PBE+D3(BJ) run on InGaAl2N4 (Cm), (010) surface, 8.1 Å film (remark: doubtful: it includes the strain energy of another functional's geometry) finished: surface energy = 1.97 J/m2
revTPSS run on NbMnSi (P-62m), Ga dopant on a Si site (GaSi) (next to 6 Mn and 3 Nb), 16.7% Ga substitution finished: density of states within about 0.4 eV of the Fermi level = 0.724 states/eV per atom, spin polarisation near the Fermi level = 23.03 %, net spin moment of the cell = 3.128 μB, largest spin moment on one atom = 0.647 μB
DFT (PBEsol) run on SrIn2, (10-10) thin film, roughly 9 Å in thickness, outermost In sites occupied by Mg (remark: doubtful) finished: density of states within about 0.2 eV of the Fermi level = 0.730 states/eV per atom
rev-vdW-DF2 run on CrOBr (Pmmn), two-dimensional structure, layer count 2 finished: electron affinity = 4.94 eV
AM05 run on α-Sr2VO4 (001) (I4/mmm), t_film = 12.6 Å finished: net moment = 0.11 μB/atom
DFT (PBE) run on ordered Mg0.25Zn0.75O (010) (Amm2), t_film = 11.9 Å finished: electron affinity = 5.80 eV
DFT (PBEsol) run on Mg3Zn2O5 (Immm), (010) surface, 8.5 Å film finished: electron affinity = 2.72 eV
r²SCAN+D3(BJ) run on alpha-V2O5 (Pmmn), sheet, 2 layers finished: electron affinity = 6.86 eV; vs expt.: V2O5 (Pmmn): electron affinity = 6.46 eV
MACE-MPA-0 (machine-learned potential) run on ordered GeS0.5Te0.5 (Cm), neutral vacancy on the Ge sublattice (VGe) (6-fold site), 36-atom cell, μi = μi(pure element) finished: defect formation energy = -0.22 eV
DFT (PBE) run on ScZnAlO4 (R3m), Li dopant on a Zn site (LiZn), (0001) biaxial strain ε∥ = -3% (ordered-cell indexing), 1 of 4 sublattice sites (remark: doubtful: it includes the strain energy of another functional's geometry) finished: substitution energy = 0.41 eV
DFT-LDA run on NaSi2N3 (110) (Cmc21), t_film = 9.5 Å finished: calculated smallest direct gap = 3.330 eV
WC run on w-BN (11-20), t_film = 3.8 Å finished: ionization energy = 6.26 eV
rev-vdW-DF2 run on ordered Sn0.5Ge0.5O (P4/nmm), neutral vacancy on the Sn sublattice (VSn), 32-atom cell, μi = μi(pure element) finished: defect formation energy = 3.15 eV
DFT-LDA run on TiSn2S3Se3 (P3m1), Ga dopant on a Sn site (GaSn) (site 2 of 2), 1 in every 8 substituted (remark: doubtful: it includes the strain energy of another functional's geometry) finished: substitution energy = 0.11 eV
DFT-LDA run on BP, sheet finished: ionization energy = 5.26 eV
SevenNet-l3i5 (machine-learned potential) run on Mg2ZnCd3O6 (Cm) finished: bulk modulus = 104 GPa
DFT (PBEsol) run on PtIrGeSi (Pmn21), (100) surface, 3.6 Å film finished: mean distance to the nearest neighbour = 2.377 Å, distance between the film's outermost nuclei = 2.970 Å, shortest distance between two atoms = 2.329 Å
DFT (PBEsol) run on MnFe2Pt3Ni6 (Pmm2), Li dopant on a Ni site (LiNi) (site 1 of 6), 8.33% Li substitution finished: lattice constant a = 3.634 Å, lattice constant b = 3.619 Å, lattice constant c = 10.99 Å, mean distance from the doped site to its 12 nearest neighbours = 2.595 Å, change in volume per atom = 0.189 %
DFT (PBE) run on Cu2GaAlO4 (P-3m1), neutral Ga vacancy, 32-atom cell finished: net spin moment of the cell = 3 μB, largest spin moment on one atom = 0.227 μB
DFT (PBE) run on Ti4CN (Cmmm), neutral vacancy on the N sublattice (VN), 24-atom cell, μi = μi(pure element) (remark: doubtful: it includes the strain energy of another functional's geometry) finished: defect formation energy = 4.91 eV
r²SCAN0 run on K4Mg3NiF12 (Im-3m) finished: calculated band gap = 8.75 eV
HSEsol run on ScAlSb2 (R3m), neutral Al-on-Sb antisite (next to 3 Al and 1 Sc), 28-atom cell finished: calculated widest gap near the Fermi level = 0.967 eV, calculated gap between filled and empty levels = 0.967 eV
DFT (PBE) run on HfSnS2Se2 (P3m1) finished: calculated widest gap near the Fermi level = 0.577 eV, calculated gap between filled and empty levels = 0.577 eV
optB88-vdW run on ordered Mg0.5Zn0.5Te (R3m), neutral vacancy on the Zn sublattice (VZn) (site 1 of 2), 32-atom cell, μi = μi(pure element) (remark: doubtful: it includes the strain energy of another functional's geometry) finished: defect formation energy = 2.37 eV